GGA-PBE predicts that orthorhombic Cd<sub>2</sub>SnCuO<sub>4</sub> [Pmm2] has a net magnetic moment of 0.12 μB per atom.